Computed values

| Formula | Symmetry | Case | Theory | Average Al 2p3/2 core-electron binding energy (CEBE) in the core-hole approach [eV] | Maximum Al 2p3/2 BE difference between sites [eV] |
|---|---|---|---|---|---|
| CrAl7 | Cmmm | element: Al | r2SCAN, with a core hole | 72.56 | 0.13 |